First-principles data

| Compound | Symmetry | measured | Method | Result |
|---|---|---|---|---|
| K2Sb2Se6Sn | P-3, trigonal | - | r²SCAN+rVV10 | density 4.56 g/cc; energy above the convex hull of competing phases 8 meV per atom; cohesive energy of the solid 3.17 eV atom⁻¹ |
| Br5NORb2Ru | Pnma, orthorhombic | - | r²SCAN+rVV10 | density 4.21 g/cc; energy above the convex hull of competing phases 3 meV per atom; cohesive energy of the solid 3.46 eV atom⁻¹ |
| Ac2HgS4 | I-42d, tetragonal | - | DFT (r2SCAN) | density 5.91 g/cc; energy above the convex hull of competing phases 81 meV per atom; cohesive energy of the solid 4.56 eV atom⁻¹ |
| WNiP2 | P63/mmc | - | DFT (r2SCAN) | density 9.41 g/cc; energy above the convex hull of competing phases -49 meV per atom; cohesive energy of the solid 5.36 eV atom⁻¹; electronic DOS g(E_F) 0.24 per eV per atom |
| Ba3O8Ru2 | C2/m, monoclinic | - | DFT (r2SCAN) | density 5.72 g/cc; energy above the convex hull of competing phases 152 meV per atom; cohesive energy of the solid 5.18 eV atom⁻¹ |
| PbY2Te4 | C2/m | - | r²SCAN+rVV10 | density 6.00 g/cc; energy above the convex hull of competing phases 24 meV per atom; cohesive energy of the solid 4.43 eV atom⁻¹ |
| Au11InSr | C2/m, monoclinic | - | DFT (r2SCAN) | density 15.36 g/cc; energy above the convex hull of competing phases 19 meV per atom; cohesive energy of the solid 3.44 eV atom⁻¹; electronic DOS g(E_F) 0.27 per eV per atom |
| F13Hf2Na5 | C2/m, monoclinic | - | DFT (r2SCAN) | density 4.55 g/cc; energy above the convex hull of competing phases -14 meV per atom; cohesive energy of the solid 5.08 eV atom⁻¹ |
| AgInS4Sn | Imma, orthorhombic | AgInS4Sn (cubic, Fd-3m): density 4.91 g/cm³ | DFT (r2SCAN) | density 4.92 g/cc; energy above the convex hull of competing phases -22 meV per atom; cohesive energy of the solid 3.47 eV atom⁻¹ |
| F48FeIn8P7 | P1, triclinic | - | DFT (r2SCAN) | density 3.57 g/cc; energy above the convex hull of competing phases 78 meV per atom; cohesive energy of the solid 4.00 eV atom⁻¹ |
| CdPd2Si | Cmcm, orthorhombic | - | DFT (r2SCAN) | density 9.26 g/cc; cohesive energy of the solid 3.99 eV atom⁻¹; electronic DOS g(E_F) 0.213 per eV per atom |
| MgPdSn | F-43m, cubic | - | DFT (r2SCAN) | density 6.63 g/cc; energy above the convex hull of competing phases -6 meV per atom; cohesive energy of the solid 3.57 eV atom⁻¹; electronic DOS g(E_F) 0.42 per eV per atom |
| Hf3Nb2B6 | Cmmm | - | DFT (r2SCAN) | density 10.31 g/cc; energy above the convex hull of competing phases 9 meV per atom; cohesive energy of the solid 7.17 eV atom⁻¹; electronic DOS g(E_F) 0.25 per eV per atom |
| AsTe2Zr2 | R-3m, rhombohedral | - | r²SCAN+D4 | density 6.42 g/cc; energy above the convex hull of competing phases -16 meV per atom; electronic DOS g(E_F) 0.34 per eV per atom |
| GeSi2O6 | C2 | - | DFT (r2SCAN) | density 3.21 g/cc; energy above the convex hull of competing phases 29 meV per atom; cohesive energy of the solid 5.95 eV atom⁻¹ |
| Fe8Ga | R-3, rhombohedral | - | DFT (r2SCAN) | density 8.00 g/cc; energy above the convex hull of competing phases -3 meV per atom; cohesive energy of the solid 4.52 eV atom⁻¹; electronic DOS g(E_F) 0.50 per eV per atom |